Simulation summary

* tetragonal Al$_{5}$Cu$_{2}$Ni$_{2}$Rh (P4mm), ε$_{biax}$ = +0.5% in the (001) plane: r²SCAN strain normal to the (001) plane -0.643 %